Calculated properties

According to r²SCAN on HSE06 geometries, Nb on Al's site in α-Al2O3 (R-3c) (charge 0, spin 1, about C3 symmetry, nucleus: Al with 6 O at 1.84 to 2.01 Å, 2.78 Å from the atom with the most spin) has a ²⁷Al quadrupolar coupling constant of 3.32 MHz and a spin density integrated over the atom's Voronoi cell of 0.001 electrons.
According to DD-PBE0 on HSE06 geometries, the Zn–vacancy complex (Zn_Al–V_Al) in wurtzite AlN (charge 0, spin 1, about Cs symmetry, nucleus: Al with 4 N at 1.87 to 1.88 Å, 5.11 Å from the atom with the most spin, mean of 2 alike) (remark: the ground state is unsure; may be spin-contaminated) has a ²⁷Al quadrupolar coupling constant of 3.03 MHz and a spin density integrated over the atom's Voronoi cell of 0.001 electrons.
At the PBEsol on HSE06 geometries level, Al on Hf's site next to Sc on Hf's site in monoclinic HfO2 (P21/c) (charge -1, spin 1/2, about C1 symmetry, nucleus: Al with 6 O at 1.84 to 2.18 Å, part of the defect, 1.87 Å from the atom with the most spin) (remark: this charge is never the stable one) shows a ²⁷Al quadrupolar coupling constant of -4.53 MHz and a spin density integrated over the atom's Voronoi cell of -0.004 electrons.
At the r²SCAN on HSE06 geometries level, the Al–vacancy complex (Al_Y–V_O) in cubic Y2O3 (Ia-3) (charge -1, spin 1/2, on the Y site with 6 O at a mean 2.28 Å, about C1 symmetry, nucleus: Al with 2 O at 1.80 to 1.81 Å, part of the defect, 3.31 Å from the atom with the most spin) shows a ²⁷Al quadrupolar coupling constant of 19.5 MHz and a spin density integrated over the atom's Voronoi cell of 0.103 electrons.